Within r2SCAN+U+rVV10, Cr(BF4)2 (space group C2/m) is found to have a m*_DOS (electrons) of 21 m₀, a conduction band effective density of states Nc at 300 K of 2.4e+21 cm⁻³, an energy of the next same-spin conduction band above the lowest conduction band of 2.22 eV, a hole DOS effective mass of 36 m₀, a Nv at 300 K of 5.4e+21 cm⁻³ and a spacing between the uppermost valence band and the next one of like spin of 0.69 eV.
Within r2SCAN+rVV10, Cs2Pd3S4 (space group Fmmm) is found to have a m*_DOS (electrons) of 3.5 m₀, a conduction band effective density of states Nc at 300 K of 1.7e+20 cm⁻³, an energy difference between the first and second conduction bands of 0.14 eV, an effective mass of a hole (m*h) of 3.2 m₀, a hole DOS effective mass of 2.7 m₀ and a Nv at 300 K of 1.1e+20 cm⁻³.
Na2BaGeTe4 (space group I-42m) was studied in r2SCAN+rVV10, where its m*_DOS (electrons) equals 0.32 m₀, its conduction band effective density of states Nc at 300 K equals 4.5e+18 cm⁻³, its energy difference between the first and second conduction bands equals 2.29 eV, its effective mass of a hole (m*h) equals 0.63 m₀, its hole DOS effective mass equals 0.68 m₀ and its Nv at 300 K equals 1.4e+19 cm⁻³.
CsK2AlAs2 (space group Ibam) was studied in r2SCAN+rVV10, where its m*_DOS (electrons) equals 0.22 m₀, its conduction band effective density of states Nc at 300 K equals 2.6e+18 cm⁻³, its energy difference between the first and second conduction bands equals 1.11 eV, its effective mass of a hole (m*h) equals 0.81 m₀, its hole DOS effective mass equals 1.0 m₀ and its Nv at 300 K equals 2.5e+19 cm⁻³.
Within r2SCAN meta-GGA, Th2N3H (space group P3m1) is found to have a m*_DOS (electrons) of 0.70 m₀, a conduction band effective density of states Nc at 300 K of 1.5e+19 cm⁻³, an energy difference between the first and second conduction bands of 1.31 eV, an effective mass of a hole (m*h) of 1.0 m₀, a hole DOS effective mass of 2.1 m₀ and a Nv at 300 K of 7.8e+19 cm⁻³.
PaSbH2 (space group R-3m) was studied in r2SCAN meta-GGA, where its m*_DOS (electrons) equals 5.7 m₀, its conduction band effective density of states Nc at 300 K equals 3.4e+20 cm⁻³, its energy difference between the first and second conduction bands equals 0.58 eV, its effective mass of a hole (m*h) equals 1.5 m₀, its hole DOS effective mass equals 2.4 m₀ and its Nv at 300 K equals 9.3e+19 cm⁻³.
Mn5O8 (space group R-3m) was studied in r2SCAN+U, where its m*_DOS (electrons) equals 2.8 m₀, its conduction band effective density of states Nc at 300 K equals 1.2e+20 cm⁻³, its energy of the next same-spin conduction band above the lowest conduction band equals 0.04 eV, its energy of the opposite-spin conduction band minimum above the CBM equals 0.57 eV, its effective mass of a hole (m*h) equals 1.4 m₀ and its hole DOS effective mass equals 2.0 m₀.
C10H13NO (space group P1) was studied in r2SCAN+rVV10, where its m*_DOS (electrons) equals 3.6 m₀, its conduction band effective density of states Nc at 300 K equals 1.7e+20 cm⁻³, its energy difference between the first and second conduction bands equals 0.09 eV, its effective mass of a hole (m*h) equals 7.6 m₀, its hole DOS effective mass equals 6.5 m₀ and its Nv at 300 K equals 4.1e+20 cm⁻³.
Within r2SCAN+rVV10, CsInPo2 (space group I4/mcm) is found to have a m*_DOS (electrons) of 0.49 m₀, a conduction band effective density of states Nc at 300 K of 8.6e+18 cm⁻³, an energy difference between the first and second conduction bands of 1.08 eV, an effective mass of a hole (m*h) of 0.86 m₀, a hole DOS effective mass of 1.7 m₀ and a Nv at 300 K of 5.4e+19 cm⁻³.
Within r2SCAN+rVV10, Tl2Hf(BO3)2 (space group R-3m) is found to have a m*_DOS (electrons) of 5.5 m₀, a conduction band effective density of states Nc at 300 K of 3.2e+20 cm⁻³, an energy difference between the first and second conduction bands of 0.49 eV, an effective mass of a hole (m*h) of 2.2 m₀, a hole DOS effective mass of 4.2 m₀ and a Nv at 300 K of 2.2e+20 cm⁻³.
Within r2SCAN meta-GGA, RhNbO4 (space group I41md) is found to have a m*_DOS (electrons) of 5.7 m₀, a conduction band effective density of states Nc at 300 K of 3.4e+20 cm⁻³, an energy difference between the first and second conduction bands of 0.34 eV, an effective mass of a hole (m*h) of 1.5 m₀, a hole DOS effective mass of 2.3 m₀ and a Nv at 300 K of 8.7e+19 cm⁻³.
SrRhCuH6 (space group P312) was studied in r2SCAN meta-GGA, where its m*_DOS (electrons) equals 1.1 m₀, its conduction band effective density of states Nc at 300 K equals 3.1e+19 cm⁻³, its energy difference between the first and second conduction bands equals 2.89 eV, its effective mass of a hole (m*h) equals 0.60 m₀, its hole DOS effective mass equals 0.95 m₀ and its Nv at 300 K equals 2.3e+19 cm⁻³.
La2Ti2O5S2 (space group I4/mmm) was studied in r2SCAN meta-GGA, where its m*_DOS (electrons) equals 2.1 m₀, its conduction band effective density of states Nc at 300 K equals 7.6e+19 cm⁻³, its energy difference between the first and second conduction bands equals 0.03 eV, its effective mass of a hole (m*h) equals 0.75 m₀, its hole DOS effective mass equals 2.7 m₀ and its Nv at 300 K equals 1.1e+20 cm⁻³.
C3H7NO2S (space group P21/c) was studied in r2SCAN+rVV10, where its m*_DOS (electrons) equals 4.9 m₀, its conduction band effective density of states Nc at 300 K equals 2.7e+20 cm⁻³, its energy difference between the first and second conduction bands equals 0.00 eV, its effective mass of a hole (m*h) equals 10 m₀, its hole DOS effective mass equals 13 m₀ and its Nv at 300 K equals 1.2e+21 cm⁻³.
SmSI (space group R-3m) was studied in r2SCAN+rVV10, where its m*_DOS (electrons) equals 3.9 m₀, its conduction band effective density of states Nc at 300 K equals 2e+20 cm⁻³, its energy difference between the first and second conduction bands equals 0.65 eV, its effective mass of a hole (m*h) equals 0.89 m₀, its hole DOS effective mass equals 0.90 m₀ and its Nv at 300 K equals 2.1e+19 cm⁻³.
Cs2AmCl6 (space group I4/mmm) was studied in r2SCAN+rVV10, where its m*_DOS (electrons) equals 6.2 m₀, its conduction band effective density of states Nc at 300 K equals 3.8e+20 cm⁻³, its energy of the next same-spin conduction band above the lowest conduction band equals 0.00 eV, its energy of the opposite-spin conduction band minimum above the CBM equals 2.21 eV, its effective mass of a hole (m*h) equals 2.1 m₀ and its hole DOS effective mass equals 1.4 m₀.
Within r2SCAN meta-GGA, K2Tl2SnO6 (space group C2/m) is found to have a m*_DOS (electrons) of 0.38 m₀, a conduction band effective density of states Nc at 300 K of 5.8e+18 cm⁻³, an energy difference between the first and second conduction bands of 2.97 eV, an effective mass of a hole (m*h) of 4.1 m₀, a hole DOS effective mass of 9.6 m₀ and a Nv at 300 K of 7.5e+20 cm⁻³.
Within r2SCAN+rVV10, C12H18N2O4 (space group P21) is found to have a m*_DOS (electrons) of 13 m₀, a conduction band effective density of states Nc at 300 K of 1.1e+21 cm⁻³, an energy difference between the first and second conduction bands of 0.00 eV, an effective mass of a hole (m*h) of 12 m₀, a hole DOS effective mass of 7.3 m₀ and a Nv at 300 K of 4.9e+20 cm⁻³.
Within r2SCAN meta-GGA, Ca4DyO(BO3)3 (space group Cm) is found to have a m*_DOS (electrons) of 0.67 m₀, a conduction band effective density of states Nc at 300 K of 1.4e+19 cm⁻³, an energy difference between the first and second conduction bands of 0.73 eV, an effective mass of a hole (m*h) of 3.9 m₀, a hole DOS effective mass of 4.6 m₀ and a Nv at 300 K of 2.5e+20 cm⁻³.
C24H22ClNO3 (space group P1) was studied in r2SCAN+rVV10, where its m*_DOS (electrons) equals 15 m₀, its conduction band effective density of states Nc at 300 K equals 1.5e+21 cm⁻³, its energy difference between the first and second conduction bands equals 0.91 eV, its effective mass of a hole (m*h) equals 34 m₀, its hole DOS effective mass equals 14 m₀ and its Nv at 300 K equals 1.4e+21 cm⁻³.
Within r2SCAN meta-GGA, CsRbTcO4 (space group P21/m) is found to have a m*_DOS (electrons) of 20 m₀, a conduction band effective density of states Nc at 300 K of 2.2e+21 cm⁻³, an energy of the next same-spin conduction band above the lowest conduction band of 0.02 eV, a hole DOS effective mass of 18 m₀, a Nv at 300 K of 2e+21 cm⁻³ and a spacing between the uppermost valence band and the next one of like spin of 0.00 eV.
Rb3YPu2S6 (space group C2/m) was studied in r2SCAN+rVV10, where its m*_DOS (electrons) equals 17 m₀, its conduction band effective density of states Nc at 300 K equals 1.8e+21 cm⁻³, its energy of the next same-spin conduction band above the lowest conduction band equals 0.00 eV, its hole DOS effective mass equals 22 m₀, its Nv at 300 K equals 2.6e+21 cm⁻³ and its spacing between the uppermost valence band and the next one of like spin equals 0.00 eV.
Within r2SCAN meta-GGA, FrCa2Ta3O10 (space group P4/mmm) is found to have a m*_DOS (electrons) of 0.88 m₀, a conduction band effective density of states Nc at 300 K of 2.1e+19 cm⁻³, an energy difference between the first and second conduction bands of 0.26 eV, an effective mass of a hole (m*h) of 3.0 m₀, a hole DOS effective mass of 7.5 m₀ and a Nv at 300 K of 5.1e+20 cm⁻³.
Within r2SCAN meta-GGA, Cu2FeGeS4 (space group I-4) is found to have a m*_DOS (electrons) of 2.9 m₀, a conduction band effective density of states Nc at 300 K of 1.3e+20 cm⁻³, an energy of the next same-spin conduction band above the lowest conduction band of 0.47 eV, an effective mass of a hole (m*h) of 2.3 m₀, a hole DOS effective mass of 5.3 m₀ and a Nv at 300 K of 3.1e+20 cm⁻³.